Simulation summary

| formula | space group | functional | result |
|---|---|---|---|
| SrMg3Al | P21/m | DFT (r2SCAN) | ⟨V_Bader⟩(Sr) 24.3 Å³; ⟨V_Bader⟩(Mg) 19.1 Å³; ⟨V_Bader⟩(Al) 55.0 Å³ |
| Hf6IrIn2 | P-62m | DFT (r2SCAN) | calculated band gap E_g 0.00 eV |
| calcium tin nitride (Ca5Sn2N6) | No. 12 | DFT (r2SCAN) | mean atoms-in-molecules (AIM) charge on Ca 1.48 e; mean atoms-in-molecules (AIM) charge on Sn 1.68 e; mean atoms-in-molecules (AIM) charge on N -1.79 e |
| intermetallic Sn8Bi | No. 139 | DFT (r2SCAN) | number of electrons in occupied 6p states per Bi atom 3.0; occupied Bi 6p band center relative to the Fermi level -2.99 eV |
| intermetallic ThPa2Fe | No. 63 | DFT (r2SCAN) | reflectivity (450 nm) 66 %; reflectivity (550 nm) 66 %; reflectivity (633 nm) 67 %; reflectivity (650 nm) 67 % |
| sodium strontium protactinium sulfide (Na2SrPaS4) | No. 119 | r2SCAN+rVV10 shifted to the HSE06 gap | calculated absorption threshold measured from the band-gap energy 0.33 eV; absorption threshold for vertical transitions at α = 10 μm⁻¹ 4.51 eV; direct optical absorption coefficient α at λ = 589 nm 0.15 per μm; ideal solar cell efficiency for a 0.5 μm thick absorber with direct absorption only 10.1 % |
| gold tin antimonide (Au2SnSb) | No. 47 | DFT (r2SCAN) | number of electrons in occupied 5s states per Sb atom 1.8; occupied Sb 5s band center relative to the Fermi level -9.25 eV; number of electrons in occupied 5p states per Sb atom 3.4; occupied Sb 5p band center relative to the Fermi level -3.45 eV |
| Tl2Sr(SeO3)2 | No. 12 | r2SCAN+rVV10 shifted to the HSE06 gap | refractive index n for 589 nm light polarised at 19° to the c axis 2.00; refractive index at 589 nm for light polarized along b 2.08; refractive index at 589 nm in a direction 41° from the a axis 2.13 |
| Ac2ZnSnO6 | P21/c | DFT (r2SCAN) | principal component of the electric field gradient at the zinc site -0.31 ×10²¹ V/m²; asymmetry parameter of the electric field gradient at Zn 0.47; size of the Zn NMR quadrupolar coupling C_Q 0.905 MHz; Zn NQR frequency ν_NQR (highest line) 0.261 MHz; principal component of the electric field gradient at the actinium site -24.0 ×10²¹ V/m²; asymmetry parameter of the electric field gradient at Ac 0.31 |
| β-ditantalum nitride | - | DFT (r2SCAN) | principal component of the electric field gradient at the tantalum site -8.65 ×10²¹ V/m²; asymmetry parameter of the electric field gradient at Ta 0.17; size of the Ta NMR quadrupolar coupling C_Q 663 MHz; Ta NQR frequency ν_NQR (highest line) 142 MHz |
| rubidium hexafluorobromate (RbBrF6) | No. 166 | DFT (r2SCAN) | V/N 16.5 Å³/atom |
| palladium indium sulfide (Pd8In2S) | No. 123 | DFT (r2SCAN) | Fermi-level DOS projected onto Pd 4d orbitals (per eV per Pd atom) 0.23; Fermi-level DOS projected onto In 5s orbitals (per eV per In atom) 0.12; Fermi-level DOS projected onto In 5p orbitals (per eV per In atom) 0.085; Fermi-level DOS projected onto S 3p orbitals (per eV per S atom) 0.46 |
| CuRuF6 | P-1 | DFT (r2SCAN) | elastic constant C24 5.9 GPa; elastic constant C25 0.4 GPa; elastic constant C26 3.2 GPa; elastic constant C34 -16.0 GPa; elastic constant C35 -7.3 GPa; elastic constant C36 5.0 GPa |
| SrPtZn | P-6m2 | DFT (r2SCAN) | calculated energy gap including spin-orbit interaction 0.00 eV |
| Ca2CrO3(PO4) | Cm | r2SCAN+U | μ_Cr 0.77 μB |
| calcium tin vanadium oxide (CaSnV2O8) | No. 12 | DFT (r2SCAN) | elastic constant C11 87.8 GPa; elastic constant C12 52.0 GPa; elastic constant C13 30.9 GPa; elastic constant C22 191 GPa; elastic constant C23 59.4 GPa; elastic constant C33 115 GPa |